DFT results

With DFT-r2SCAN, we obtain for interstitial fluorine in amorphous indium gallium zinc oxide (In:Ga:Zn = 4:2:3) (charge -1, as a fluoride ion, with F bonded to Zn at 2.05 Å, In at 2.19 Å, In at 2.31 Å) (remark: a learned potential made the glass) a highest harmonic wavenumber of the defect's atoms, with the host held of 383 cm-1 and a Bader charge of that F of -0.80 e.

Calculations on interstitial O in amorphous InGaZnO4 (cooled at 3 K/ps) (charge -2, as an oxide ion, with O bonded to Ga at 1.81 Å, Ga at 1.86 Å, In at 2.09 Å) with DFT-r2SCAN (remark: a learned potential made the glass) yield a highest harmonic wavenumber of the defect's atoms, with the host held of 712 cm-1 and a Bader charge of that O of -1.32 e.